First-principles data

HSE06@PBE run on Si2GeN4 (P2_1/m) finished: theoretical minimum direct band gap = 5.558 eV